Simulation summary

cubic iridium [Fm3̄m], free-standing 4.04 nm thick (100) film, 21 atomic layers, 300 K, current along [011]
functional: PBEsol on rescaled r²SCAN geometries
remark: not checked against measurements; a lower magnetic state may have been missed
ballistic electrical conductance per unit width with a rigid -0.2 eV shift of the Fermi level: 86.2 G₀/nm
ballistic electrical conductance per unit width with a rigid -0.1 eV shift of the Fermi level: 87.3 G₀/nm
ballistic electrical conductance per unit width with a rigid +0.1 eV shift of the Fermi level: 90.8 G₀/nm
ballistic electrical conductance per unit width with a rigid +0.2 eV shift of the Fermi level: 91.5 G₀/nm